First-principles data

Calculations on CaH12O6Cl2 (P321) with DD-RSH-CAM yield a calculated maximum gap around the Fermi energy of 8.950 eV and a calculated gap between the highest occupied and lowest unoccupied levels of 8.950 eV.

With PBEsol, we obtain for Pb2CdS3 (Immm) (remark: doubtful) an average ε∞ of 14.47 and an isotropically averaged refractive index n(λ → ∞) of 3.804.

Calculations on Zr8CN2 (001) (C2/m) (9.7 Å film) with r2SCAN yield a DOS within ~0.2 eV of EF of 1.025 states/eV per atom.

With r2SCAN+rVV10, we obtain for Sc substituting for Bi (site 1 of 2) in SrBi2O4 (C2/m) (1 in 8) a unit-cell parameter a of 18.85 Å, a b-axis lattice constant of 4.294 Å, a c of 6.190 Å, a mean dopant-site bond length (CN = 4) of 2.029 Å and a volumetric strain based on volume per atom of 0.266 %.

Calculations on a neutral Se vacancy (V_Se) (site 1 of 3) in Sc5TeSe5 (P-1) (33-atom cell, from the pure elements) with PBEsol yield a formation energy of 4.04 eV.

With PBEsol, we obtain for Ca2CuAgCoO2S2 (I-4m2) a mean atomic volume of 14.4 Å3/atom.

With PBEsol, we obtain for NiCu6 (C2/m) a shortest interatomic distance of 2.488 Å.

Calculations on the (100) surface of YPd5Al2 (I4/mmm) (4.1 Å film) with r2SCAN yield a surface energy per unit area of 1.57 J/m².

With BLYP, we obtain for AuAsTe4 (010) (C2/m) (4.2 Å film) a work function Φ of 3.73 eV.

With r2SCAN+D3(BJ), we obtain for BaAu2O2 (I4_1/amd) a calculated maximum gap around the Fermi energy of 1.928 eV and a calculated gap between the highest occupied and lowest unoccupied levels of 1.928 eV.

Calculations on CaIrSn (10-10) (P-62m) (12.4 Å film) with PBEsol yield a calculated energy band gap of 0.00 eV.

Calculations on a Fe substitutional on Si (Fe_Si) in Mn5Si3-type Zr5Si3 (1 in 12) with r2SCAN yield a unit-cell parameter a of 7.989 Å, a c of 5.595 Å, a mean dopant-site bond length (CN = 11) of 2.910 Å and a volumetric strain based on volume per atom of 0.212 %.